Calculations on monoclinic Cu7Rh3 in Cm, monoclinic with PBEsol yield a density of states within about 0.2 eV of the Fermi energy of 0.810 states/eV per atom.
Calculations on tetragonal Ga4Cd3NiCa2 in P-4m2, tetragonal with r²SCAN (remark: doubtful) yield a density of states within about 0.2 eV of the Fermi energy of 0.431 states/eV per atom.